Computed values

C at an asymmetric GB (Σ75, 52.2°, (3 4̄ 0)/(2 1̄1 10)) in RuAl (CsCl prototype), most stable arrangement found, 3.0 solute atoms per nm² by DFT (r2SCAN) (remark: not checked against measurements; the solute changed the boundary's structure) => mean segregation energy per solute atom (segregated state minus most stable site in bulk RuAl) -1.37 eV